compound  space group  system  experiment  theory  remark  magnetization M [μ_B/atom]
Mg1 Mn1 Si1  P4/nmm  (100) face, 7.6 Å film  -  HSEsol  doubtful: the result may owe much to the strain of another method's geometry  1.2
Er1 Li1 S2  R3̄m  -  -  PBEsol+SOC  -  0.7
Br3 Cs1 Mn1  P6₃/mmc  (101̄0) face, 13.1 Å film  -  PBEsol  not the ground state  1.0
Au6 Cr1 Pd2  C2/m  (010) face, 6.0 Å film  -  r²SCAN  not the ground state  0.5
Co1 Ru1 V2  P4/mmm  -  -  HSE06  -  0.8
FeAsO4  Pmn21  (100) surface, 11.6 Å film  -  PBEsol  not the ground state  0.8
Fe2 Ni1 Pt3  P4/mmm  (110) face, 7.6 Å film  -  HSE06  doubtful: the run may have ended in a false, metastable or unconverged electronic or spin state  1.5
Lu1 O4 V1  -  (001)-oriented slab, about 8 Å thick (on the ordered crystal's own axes), with Se for the outermost O  -  HSE06  -  0.2
Co5 Fe1 Zn2  I4/mmm  (100) face, 3.9 Å film  -  HSE06  doubtful: the cells may be in different spin or electronic states, so their differences needn't come from the stated change  1.5
In1 Pd1 Tb1  P6̄2m  -  -  HISS  -  2.1
Cr1 Ni5  P6̄2m  -  -  HISS  -  1.2
Cr4 Fe1 Nb5  P4/mmm  (110) face, 6.5 Å film  -  r²SCAN  -  0.8
Al1 Co2 Ni1 Pt2  C2/m  (010) face, 7.4 Å film  -  HSE06  -  0.9
PdNiCu2  R-3m  (11-20) surface, 3.9 Å film  -  PBEsol+SOC  -  0.1
Ba1 Ni1 O5 Y2  Immm  (100) face, 3.7 Å film  -  PBEsol  not the ground state  0.2
Ir2 Sn1 U2  P4/mbm  (100) face, 7.6 Å film  -  BEEF-vdW  -  0.7
F4 K1 Mn1  P2₁/c  (010) face, 11.5 Å film  -  r²SCAN  -  0.7
Rb2FeH4  I4/mmm  -  -  PBEsol  -  0.3
Co1 I2 O6  P2₁  -  -  LDA+U  -  0.3
Al2 Fe3 Ga1  P4/mmm  (110) face, 8.1 Å film  -  PBEsol  -  0.7
Ga2 Ti2 Y1  I4/mmm  -  -  PBEsol+SOC  -  0.3
Nd1 O8 Sc3  Cm  -  -  GAM  -  0.2
F2 Fe1  C2/m  -  F2 Fe1 (amorphous): saturation moment per atom = 1.3 μB (film, approximate; saturated at high field, below 21 K, magnetization)  HSE03  not the ground state  1.3
C3 Cr2 Nb1 W1  Cm  -  -  HSEsol  -  0.5
Cl2 H2 K1 V1  P4/mmm  -  -  PBEsol  -  0.3
C1 Cr2 Ge2 La1  P4/mmm  -  -  r²SCAN  doubtful  0.5
Cd1 Cr1 I1 O6  P312  -  -  PBEsol  not the ground state  0.3
Ag2 Cu3 F8  C2/m  (110) face, 10.2 Å film  -  HSE06  -  0.2
Al1 Fe6 Ir1  C2/m  -  -  r²SCAN  -  2.1
Fe2 Yb1  P6₃/mmc  -  -  optPBE-vdW  4f moments left out  1.0
As2 Ca1 Co2  P4/nmm  (100) face, 8.1 Å film  -  PBEsol  -  0.0
SrMnZrN3  P21/m  (010) surface, 9.9 Å film  -  HSE06  -  0.4